Si(111), with one H on each top Si atom, etch step (*Si)SiH2Cl + HF(g) → *SiH + SiH2ClF(g) (HF breaking the last Si-Si back bond), 1.15 nm² cell by r2SCAN+rVV10 (remark: not checked against measurements) => binding energy of the reactant on the surface before reaction (negative if bound) -0.25 eV, energy change of reaction, separated reactants to products after desorption -1.12 eV, energy change from the separated reactants to the products as adsorbed, desorption not included -1.29 eV, product desorption energy 0.17 eV